Calculated properties

* P4/mmm NbIr(110) on Fm-3m CaTe(100): r2SCAN+rVV10 (remark: this method failed a lab check: work of separation) W_sep 1.50 J m-2
* P2_13 RuSi (100)/P-3m1 BaMg2Bi2 (10-11) junction: r2SCAN+rVV10 W_sep 1.58 J m-2, shortest interfacial contact distance 2.68 Å, interfacial dipole 1.04 eV
* I41/amd WB(001) on P21/c La2SiO5(010): r2SCAN+rVV10 (remark: this method failed a lab check: work of separation) W_sep 1.02 J m-2
* Cmcm Ta3N5 (110)/R-3m B6O (01-12) junction: r2SCAN+rVV10 W_sep 2.48 J m-2, shortest interfacial contact distance 1.49 Å, interfacial dipole -0.63 eV
* Fm-3m NiSi2 (111)/P6_3/mmc Hf (0001) junction: r2SCAN+rVV10 W_sep 3.81 J m-2, shortest interfacial contact distance 2.55 Å, contact potential difference -0.16 eV
* Pd (100)/arsenene monolayer: r2SCAN+rVV10 with HSE06 band edges (remark: this method failed a lab check: a barrier's change between two contacts, against spectra) Φ_Bn 0.982 eV, Φ_Bp 1.122 eV
* Pnma Ni2Si (001)/P4_12_12 TeO2 (100) junction: r2SCAN+rVV10 shortest interfacial contact distance 1.59 Å, interfacial dipole 0.43 eV
* P-42_1c Pd4S (100)/P-4m2 InGaP2 (112) [zincblende (110)] contact: r2SCAN+rVV10 with HSE06 band edges (remark: this method failed a lab check: a barrier's change between two metals on one substrate) Φ_Bn 0.77 eV, Φ_Bp 1.01 eV
* Fd-3m Ti2C(110) on Fm-3m RbI(110): r2SCAN+rVV10 with HSE06 band edges (remark: this method failed a lab check: a barrier's change between two metals on one substrate) Φ_Bn 0.64 eV, Φ_Bp 3.96 eV
* Hf in place of Ga at the interface of Au(001) on β-Ga2O3(100), 2.83×10¹⁴ per cm²: r2SCAN meta-GGA (remark: a lone dopant may differ; an idealized interface; this method failed its lab check on Si and Ge) interface segregation energy, referenced to the dopant in bulk β-Ga2O3 -1.26 eV
* crystalline Hf3ZrN4 deposited on a-HfO2, with 4.5 interfacial O atoms per nm²: r2SCAN meta-GGA (remark: a learned potential made the glass; this method failed its lab check) gate electrode EWF 3.761 eV
* I-42d CdGeAs2 (110) on top of I-42d AgAlSe2 (110), lattice match 3: r2SCAN+rVV10 (remark: this method missed its lab check) VBM of CdGeAs2 relative to AgAlSe2 0.88 eV, CBM of CdGeAs2 relative to AgAlSe2 -0.77 eV